Simulation summary

c-BN, defect pair of Be at the B position and C at the B position (BeB–CB), most stable geometry for each charge state | HSE (remark: the pair may not be bound; not checked against measurements) | ΔE^f (q = -2, EF = Ev, hydrostatic, ΔV/V0 = +1.5%) -251 meV | formation energy at -1% strain under [110] uniaxial stress relative to the unstrained crystal, charge state -2, energetically most favourable orientation, Fermi level at the valence band maximum -85 meV | formation energy at +1% strain under [110] uniaxial stress relative to the unstrained crystal, charge state -2, energetically most favourable orientation, Fermi level at the valence band maximum -298 meV